Compound & Case & Theory & Largest atomic spin magnetic moment [μB] & experimental value \\
\hline
ZrCuSiAs-type AsLaMnO & at 4 gigapascals & DFT-PBEsol & 2.990 & AsLaMnO (ZrCuSiAs type, P4/nmm) at ambient pressure: ordered moment 3.34 μB (for Mn, G-type antiferromagnetic, approximate value) \\